Q: What does DFT (LDA) give for MnPbAl2 [I4/mmm]?
A: The lowest zone-center optical phonon frequency (negative if imaginary) is 39.79 1/cm.

Q: What does WC give for RbLiZnF₆ [P312, #149] (remark: doubtful: a missing or small moment may come from starting with too little spin, or none)?
A: The lowest zone-center optical phonon frequency (negative if imaginary) is 68.00 1/cm.

Q: What does DFT-r2SCAN give for Cs₂KMoBrF₅ [I4mm, #107] (+3% equibiaxial strain in (001))?
A: The lowest zone-center optical phonon frequency (negative if imaginary) is 44.05 1/cm.

Task: estimate the DFT-r2SCAN result for Mo₂Cr₃Fe [R3̄m, #166] (-1.5% axial strain in the [112̄0] direction).
Answer: lowest zone-center optical phonon frequency (negative if imaginary) 125.8 1/cm

Q: What does DFT-PBEsol give for Ga6N2P2SbAs [P1]?
A: The lowest zone-center optical phonon frequency (negative if imaginary) is 67.68 1/cm.

Q: What does DFT (LDA) give for ordered In₀.₅Al₀.₅P₀.₇₅Sb₀.₂₅ [R3m, #160]?
A: The lowest zone-center optical phonon frequency (negative if imaginary) is 42.75 1/cm.

Task: estimate the DFT (LDA) result for Sn₂Se₃ [R3̄m, #166].
Answer: lowest zone-center optical phonon frequency (negative if imaginary) 55.46 1/cm

Task: estimate the DFT-HSE06 result for RaCd₂As₂ [P3̄m1, #164].
Answer: lowest zone-center optical phonon frequency (negative if imaginary) 57.32 1/cm

Q: What does DFT-PBEsol give for LiTiPtTl [F4̄3m, #216]?
A: The lowest zone-center optical phonon frequency (negative if imaginary) is 140.2 1/cm, the orientationally averaged electronic relative permittivity ε_r,∞ is 23.00, the mean long-wavelength refractive index is 4.795 and the refractive index difference n_e − n_o is 0.000.

Task: estimate the GFN1-xTB (tight binding) result for SnGe₈C₃ [Pmm2, #25].
Answer: lowest zone-center optical phonon frequency (negative if imaginary) -840.7 1/cm

Task: estimate the DFT-r2SCAN result for AgSnGaF6 [P312].
Answer: lowest zone-center optical phonon frequency (negative if imaginary) -55.54 1/cm, orientationally averaged electronic relative permittivity ε_r,∞ 2.912, mean long-wavelength refractive index 1.706 and refractive index difference n_e − n_o -0.015

Task: estimate the WC result for Au3Sn4 [C2/m].
Answer: lowest zone-center optical phonon frequency (negative if imaginary) 32.35 1/cm